First-principles data

compound & symmetry & system & theory & remark & result \\
\hline
(110) NbTiSi4 surface & F222 & t_film = 6.2 Å & r2SCAN & - & mean density of states in a window of roughly ±0.2 eV centred on E_F 0.573 states/eV per atom \\
(100) Al2Ag2La surface & I4/mmm & t_film = 4.5 Å & PBEsol & - & mean density of states in a window of roughly ±0.2 eV centred on E_F 0.919 states/eV per atom \\
Zn2HfSc & P4/mmm & - & HSE06 & - & mean density of states in a window of roughly ±0.2 eV centred on E_F 0.489 states/eV per atom; mean magnitude of the group velocity on the Fermi surface 4.249 10⁵ m/s \\
(100) In2AuPd2 surface & P4/mbm & t_film = 11.1 Å & PBEsol & - & mean density of states in a window of roughly ±0.2 eV centred on E_F 0.373 states/eV per atom \\
Rh3Ru & Pm-3m & - & HSE06 & - & mean density of states in a window of roughly ±0.2 eV centred on E_F 0.941 states/eV per atom; mean magnitude of the group velocity on the Fermi surface 6.150 10⁵ m/s \\
(100) AuPdSrSi2 surface & I-4m2 & t_film = 6.5 Å & GAM & - & mean density of states in a window of roughly ±0.2 eV centred on E_F 0.634 states/eV per atom \\
(110) PdTa surface & P4/mmm & t_film = 7.9 Å & r²SCAN+SOC & - & mean density of states in a window of roughly ±0.2 eV centred on E_F 1.121 states/eV per atom \\
(110) PtVHf2 surface & P4/mmm & t_film = 9.2 Å & PBEsol+SOC & doubtful: the run may have ended in a false, metastable or unconverged electronic or spin state & mean density of states in a window of roughly ±0.2 eV centred on E_F 1.438 states/eV per atom; maximum local spin moment 0.001 μB \\
(110) Nb2HfCN2 surface & I4mm & t_film = 4.4 Å & HISS & - & mean density of states in a window of roughly ±0.2 eV centred on E_F 0.294 states/eV per atom \\
VNi2Ge & - & (010) film, about 8 Å thick (on the ordered crystal's own axes), with Pt for the outermost Ni & rev-vdW-DF2 & - & mean density of states in a window of roughly ±0.2 eV centred on E_F 0.742 states/eV per atom \\
CrTl2F6 & P-3m1 & - & WC & - & mean density of states in a window of roughly ±0.2 eV centred on E_F 0.746 states/eV per atom; DOS spin polarization near E_F 100 %; maximum local spin moment 1.905 μB \\
LaAlSi2 & P-3m1 & (11-20) surface, 6.2 Å film & BEEF-vdW & doubtful & mean density of states in a window of roughly ±0.2 eV centred on E_F 0.318 states/eV per atom \\